First-principles data

Q: What does r2SCAN ΔSCF on r2SCAN+rVV10 geometries give for a C atom (bonded to 3 H and C) of intact adsorbed BuSH on fluorinated m-HfO₂(1̄11) at a coverage of 18.3 F atoms nm⁻² (coverage 0.76 × 10¹⁴ cm⁻²) (remark: not checked against measurements; the surface is metastable, as it has a lower form; a bond of the surface opens)?
A: The core-level C 1s binding-energy shift (relative to C bonded to 3 H and C in gaseous BuSH) is -0.31 eV, the initial-state part of the C 1s shift (relative to C bonded to 3 H and C in gaseous BuSH) is 0.54 eV and the final-state (screening) part of the C 1s shift (relative to C bonded to 3 H and C in gaseous BuSH) is -0.85 eV.

Task: estimate the PBEsol ΔSCF on r2SCAN+rVV10 geometries result for a C atom (in C8H17N2Ni; bonded to 3 H and C; 1.1 Å above the adsorbate-free surface's top heavy atom) of the adsorbed product of the step O-H* + Ni(iPr-amd)2 → O-Ni(iPr-amd)* + HiPr-amd (iPr-amd = N,N'-diisopropylacetamidinato) on OH-terminated α-cristobalite SiO₂(101) bearing 4.9 single Si–OH groups per square nanometer (coverage 0.61 × 10¹⁴ cm⁻²) (remark: not checked against measurements; the product may have lower forms).
Answer: core-level C 1s binding-energy shift (relative to C bonded to 4 H in gaseous CH4) -0.97 eV

Task: estimate the PBEsol ΔSCF on r2SCAN+rVV10 geometries result for a C atom (in C10H10Ni; bonded to H and 2 C, and to Si of the surface; one of 2 alike) of reacted NiCp2 (inserted into a surface Si-Si bond) on Si(100)-(2×1) with every dimer capped by one OH and one H, the OH groups aligned on one side of the row (coverage 0.85 × 10¹⁴ cm⁻²) (remark: not checked against measurements; the surface is metastable, as it has a lower form; other products may be lower).
Answer: core-level C 1s binding-energy shift (relative to C bonded to 4 H in gaseous CH4) -2.06 eV

Q: What does PBEsol ΔSCF on r2SCAN+rVV10 geometries give for a C atom (in C3H9Si; bonded to 3 H and Si; C-Si 1.86 Å; one of 2 alike) of reacted SiMe3Cl (split into C3H9Si (on O) and Cl (on Zn)) on bare wurtzite ZnO(10-10) (coverage 0.75 per nm²) (remark: not checked against measurements; other products may be lower)?
A: The core-level C 1s binding-energy shift (relative to C bonded to 3 H and Si in gaseous SiMe3Cl) is -1.09 eV.

Task: estimate the r2SCAN ΔSCF on r2SCAN+rVV10 geometries result for a C atom (in C2H6N; bonded to 3 H and N; one of 2 alike) of the adsorbed product of the step Ti(NMe2)4 → Ti(NMe2)3* + NMe2* on bare GaAs(110) (coverage 0.74 per nm²) (remark: not checked against measurements; the product may have lower forms).
Answer: core-level C 1s binding-energy shift (relative to C bonded to 3 H and N in gaseous Ti(NMe2)4, a mean over 8 such atoms) -0.80 eV, initial-state part of the C 1s shift (relative to C bonded to 3 H and N in gaseous Ti(NMe2)4, a mean over 8 such atoms) 0.62 eV and final-state (screening) part of the C 1s shift (relative to C bonded to 3 H and N in gaseous Ti(NMe2)4, a mean over 8 such atoms) -1.42 eV

Q: What does HSE06 ΔSCF give for a C atom (bonded to 1 C at 1.47 Å and 3 Si at 1.70 to 1.97 Å; bonded to the added C; 5.5 Å into the 4H-SiC from the interface at the Si face (0001) of 4H-SiC) at interstitial C (charge -2; 6.6 Å into the 4H-SiC from the interface at the Si face (0001) of 4H-SiC) in a stack of SiO₂ on the {0001} faces of 4H-SiC (remark: atoms' shifts narrowly missed their lab check; one small model of the interface)?
A: The core-level C 1s binding-energy shift (relative to the same atom without the defect) is -2.67 eV.

Task: estimate the r2SCAN ΔSCF result for C on O's site next to Ca on Zr's site in monoclinic ZrO2 [P21/c] (charge -2, on the O site with 3 Zr at 2.05 to 2.16 Å, atom: C with 1 O at 1.54 Å and 3 Zr at 2.18 to 2.38 Å, part of the defect) (remark: such values missed their lab check; less sure, as charge may have moved towards the hole).
Answer: core-level C 1s binding-energy shift (relative to interstitial C at charge +4) -9.88 eV and final-state (screening) part of the C 1s shift (relative to interstitial C at charge +4) -1.50 eV

Task: estimate the HSE06 ΔSCF on r2SCAN+rVV10 geometries result for a C atom (bonded to 2 H, N and C; one of 4 alike) of intact adsorbed Hf(NEtMe)4 on clean MgO(100) surface (coverage 0.71 × 10¹⁴ cm⁻²) (remark: not checked against measurements).
Answer: core-level C 1s binding-energy shift (relative to C bonded to 2 H, N and C in gaseous Hf(NEtMe)4) -0.75 eV

Q: What does RPBE ΔSCF on r2SCAN+rVV10 geometries give for a C atom (in C2H5; bonded to 2 H and C, and to Ti of the surface) of the adsorbed product of the step GaEt3 → GaEt2* + Et* on clean TiN(100) surface (coverage 0.86 × 10¹⁴ cm⁻²) (remark: not checked against measurements; the product may have lower forms)?
A: The core-level C 1s binding-energy shift (relative to C bonded to 3 H and C in gaseous GaEt3, after adding the adsorbate-free surface's work function) is -4.38 eV.

Task: estimate the HSE06 ΔSCF on r2SCAN+rVV10 geometries result for a C atom (bonded to H and 2 C; one of 4 alike) of intact adsorbed benzotriazole on bare α-Al2O3(0001) (coverage 0.73 per nm²) (remark: not checked against measurements; less sure, as electrons probably drifted into a level that the hole pulls down).
Answer: core-level C 1s binding-energy shift (relative to C bonded to H and 2 C in gaseous benzotriazole, a mean over 4 such atoms) -0.36 eV

Task: estimate the r2SCAN ΔSCF on r2SCAN+rVV10 geometries result for a C atom (in C5H7CuO2; bonded to H and 2 C) of the adsorbed product of the step Cu(acac)2 → Cu(acac)* + acac* on bare Ir(111) (coverage 0.98 per nm²) (remark: not checked against measurements; the product may have lower forms; the hole is probably overscreened in this small cell; a charge-transfer final state, so the main line may lie higher).
Answer: core-level C 1s binding-energy shift (relative to C bonded to 4 H in gaseous CH4, after adding the adsorbate-free surface's work function) -1.32 eV and final-state (screening) part of the C 1s shift (relative to C bonded to 4 H in gaseous CH4, after adding the adsorbate-free surface's work function) -2.90 eV

Task: estimate the HSE06 ΔSCF on r2SCAN+rVV10 geometries result for a C atom (bonded to H and 2 C, and to Ge of the surface) of intact adsorbed MgCp2 on clean (100) surface of germanium with p(2×2) ordering of buckled dimers (coverage 0.78 × 10¹⁴ cm⁻²) (remark: not checked against measurements; partly dissociated, with a bond stretched by over 18%).
Answer: core-level C 1s binding-energy shift (relative to C bonded to H, 2 C and Mg in gaseous MgCp2) -0.73 eV

Task: estimate the PBEsol ΔSCF on r2SCAN+rVV10 geometries result for a C atom (bonded to 2 O and C, and to Co of the surface) of intact adsorbed CF3COOH on Co(0001) (clean surface) (coverage 1.19 × 10¹⁴ cm⁻²) (remark: not checked against measurements).
Answer: core-level C 1s binding-energy shift (relative to C bonded to 2 O and C in gaseous CF3COOH, after adding the adsorbate-free surface's work function) -4.55 eV

Task: estimate the HSE06 ΔSCF on r2SCAN+rVV10 geometries result for a C atom (bonded to O and 2 C) of intact adsorbed hexafluoroacetylacetone (enol) on hydroxylated hexagonal La2O3(0001), with 10.0 OH per nm² (coverage 0.83 per nm²) (remark: not checked against measurements; one of several forms of this termination; the surface is metastable, as it has a lower form; a bond of the surface opens; a little less sure, as it converged slowly).
Answer: core-level C 1s binding-energy shift (relative to C bonded to O and 2 C in gaseous Hhfac, 1.31, 1.36 and 1.52 Å from its heavy neighbours) -4.01 eV

Q: What does r2SCAN ΔSCF on r2SCAN+rVV10 geometries give for a C atom (in C7H9Ru; bonded to H, 2 C and Ru; one of 4 alike) of the adsorbed product of the step Ru(EtCp)2 → Ru(EtCp)* + EtCp* on Ru(0001) (clean surface) (coverage 0.99 × 10¹⁴ cm⁻²) (remark: not checked against measurements; the product may have lower forms)?
A: The core-level C 1s binding-energy shift (relative to C bonded to H, 2 C and Ru in gaseous Ru(EtCp)2, the lower in binding energy of 2 such, after adding the adsorbate-free surface's work function) is -0.33 eV, the initial-state part of the C 1s shift (relative to C bonded to H, 2 C and Ru in gaseous Ru(EtCp)2, the lower in binding energy of 2 such, after adding the adsorbate-free surface's work function) is 1.76 eV and the final-state (screening) part of the C 1s shift (relative to C bonded to H, 2 C and Ru in gaseous Ru(EtCp)2, the lower in binding energy of 2 such, after adding the adsorbate-free surface's work function) is -2.09 eV.

Q: What does r2SCAN ΔSCF on r2SCAN+rVV10 geometries give for a C atom (in C2H5; bonded to 3 H and C) of the adsorbed product of the step ZnEt2 → ZnEt* + Et* on Pd(111) (clean surface) (coverage 0.95 × 10¹⁴ cm⁻²) (remark: not checked against measurements; the product may have lower forms)?
A: The core-level C 1s binding-energy shift (relative to C bonded to 3 H and C in gaseous ZnEt2, after adding the adsorbate-free surface's work function) is -1.28 eV, the initial-state part of the C 1s shift (relative to C bonded to 3 H and C in gaseous ZnEt2, after adding the adsorbate-free surface's work function) is 1.15 eV and the final-state (screening) part of the C 1s shift (relative to C bonded to 3 H and C in gaseous ZnEt2, after adding the adsorbate-free surface's work function) is -2.43 eV.